First-principles data

* an extra Rh atom in borophosphosilicate glass with three B and two P to 14 Si, charge 0, mean over cells' lowest sites: r2SCAN meta-GGA (remark: this method missed its lab check; the glass is a bond-switching model) distance between Rh and the closest atom 1.95 Å
* Rh interstitial in a-In2O3, charge state q = -1, lowest-energy site per supercell, averaged over supercells: r2SCAN meta-GGA (remark: this method missed its lab check; a learned potential made the glass) distance between Rh and the closest atom 2.05 Å